Computed values

PET-MAD-S 1.6 (machine-learned potential) predicts that In substituting for Ta in TaS2 (space group R-3m) (1 in 8) (remark: doubtful: it includes the strain energy of another functional's geometry) has a ΔE_sub of 2.42 eV.